Ta5Au (Cmmm) / r²SCAN+SOC / density of states within about 0.2 eV of the Fermi level: 0.901 states/eV per atom
SrCu4Sn2 (I4/mcm), (1 0 1) slab, 14.0 Å film / r²SCAN / work function: 3.83 eV
alpha′-Ag3In, Bi_In, 1 in 8 / LDA (remark: doubtful: it includes the strain energy of another functional's geometry) / substitution energy: 0.87 eV
KBa3Ru2O9 (P-3m1), C_O (5-fold site), 1 in 18 / HSE06 (remark: not the ground state) / density of states within about 0.4 eV of the Fermi level: 0.115 states/eV per atom / spin polarisation near the Fermi level: 92.94 % / net spin moment of the cell: 8 μB / largest spin moment on one atom: 1.549 μB